crystal; symmetry; method; ionization potential [eV]
PtBa4O6 (11-20); R-3c; r²SCAN; 2.68